DFT results

Q: What does PET-OMat-S (machine-learned potential) give for HfZrNbN3 (P-3m1) (P-3m1 order with 0% unlike pairs)?
A: The energy difference ΔE with respect to the P3m1 ordered configuration is 17.65 meV atom⁻¹.

Q: What does GFN1-xTB (tight binding) give for MoSSe (P-3m1) (remark: doubtful: it relaxed to a cell whose proportions differ from the given one's by over 8%)?
A: The energy difference ΔE with respect to the P3m1 ordered configuration is 12.33 meV atom⁻¹.

Task: estimate the AM05 result for trigonal CsRbZrF6 (P-3m1) (P-3m1 order with 100% unlike pairs) (remark: doubtful: it includes the strain energy of another functional's geometry).
Answer: energy difference ΔE with respect to the P3m1 ordered configuration 0.201 meV atom⁻¹

Q: What does PBEsol+D3(BJ) give for In4Se3S (P-6m2) (remark: doubtful: it includes the strain energy of another functional's geometry)?
A: The energy difference ΔE with respect to the P3m1 ordered configuration is 0.134 meV atom⁻¹.